First-principles data

With r²SCAN+rVV10 with independent particles and HSE06's gap, where absorption reaches 1 per μm, we obtain for RbKP3 (Fmmm) a photon energy at which absorption reaches 1 per μm of 1.68 eV.
With r²SCAN+rVV10 with independent particles and HSE06's gap, where absorption reaches 1 per μm, we obtain for Ba10Te8I9Cl3 (P4) (remark: by direct transitions alone, 0.04 eV above the indirect gap) a photon energy at which absorption reaches 1 per μm of 1.63 eV.